Simulation summary

AgSi₄ in Fmmm by PET-MAD-S 1.6 (machine-learned potential) -> θ_D from the mean sound velocity 323.4 K